Computed values

[PET-OMat-S (machine-learned potential)] Ag4Te3 in R-3m: B0 = 57 GPa
[PBEsol+D3(BJ)] Al2AsSb in R3m: electron effective mass m* = 0.11 m0